DFT results

BLYP predicts that Mo2SnC (space group P-6m2) has a N(E) within ~0.2 eV of E_F of 0.803 states/eV per atom and an average Fermi velocity of 3.903 10⁵ m/s.